Calculated properties

crystal, symmetry, system, functional, remark, result
β-Ga2O3, C2/m, F on O's site next to Zn on Ga's site, HSE, -, total magnetisation (charge state +1) 1 μ_B; total magnetisation (charge state 0) 0 μ_B
CuAu-type GaInAs2, -, "Zn_Ga-H_i associate, ordered alloy phase", HSE, -, total magnetisation (charge state 0) 0 μ_B
3C-SiC, F-43m, Al on Si's site next to B on C's site, HSE, -, total magnetisation (charge state 0) 0 μ_B; total magnetisation (charge state -1) 1 μ_B; total magnetisation (charge state -2) 0 μ_B
wurtzite gallium mononitride, -, Ga_i, HSE, -, total magnetisation (charge state +3) 0 μ_B; total magnetisation (charge state +2) 1 μ_B; total magnetisation (charge state +1) 0 μ_B
HfZrO4, Pc, "Ga on Hf's site next to Y on Zr's site, an ordered alloy", HSE, Ga_Hf–Y_Zr(-4) can rearrange into a lower defect; some electrons of Ga_Hf–Y_Zr(-4) may be the host's own; the host may rearrange around Ga_Hf–Y_Zr(-4), total magnetisation (charge state -4) 0 μ_B
cubic Y2O3, Ia-3, F on O's site next to a vacancy of Y, HSE, the host may rearrange around F_O–v_Y(+1), total magnetisation (charge state +1) 1 μ_B
Si2N2O, Cmc21, N on O's site next to N on O's site, HSE, -, total magnetisation (charge state +2) 0 μ_B; total magnetisation (charge state +1) 1 μ_B; total magnetisation (charge state 0) 0 μ_B; total magnetisation (charge state -2) 0 μ_B
bixbyite diindium trioxide, Ia-3, Zr_In-V_O associate, HSE, -, total magnetisation (charge state +3) 0 μ_B; total magnetisation (charge state +2) 1 μ_B; total magnetisation (charge state +1) 0 μ_B
sapphire (aluminum(III) oxide), -, Mg_Al-V_Al associate, HSE, Mg_Al–v_Al(+2) can rearrange into a lower defect; the host may rearrange around Mg_Al–v_Al(+2); Mg_Al–v_Al can rearrange into a lower defect; another spin is within 0.1 eV, total magnetisation (charge state +2) 2 μ_B
zinc-blende gallium monoarsenide, -, Be_Ga-Be_Ga associate, HSE, -, total magnetisation (charge state -2) 0 μ_B
anatase titanium(IV) oxide, -, Mg_Ti-Y_Ti associate, HSE, -, total magnetisation (charge state -1) 0 μ_B; total magnetisation (charge state -3) 0 μ_B
zinc-blende cadmium(II) telluride, -, Ga_Cd-H_i associate, HSE, -, total magnetisation (charge state +2) 0 μ_B; total magnetisation (charge state 0) 0 μ_B